We ran MACE-MPA-0 (machine-learned potential) on InAsCrO6 (P312) (remark: doubtful: the cell and its end members may not have kept one structure) and found that its In2CrO6–As2CrO6 mixing energy (P-31m endmembers as reference) is -36.67 meV atom⁻¹.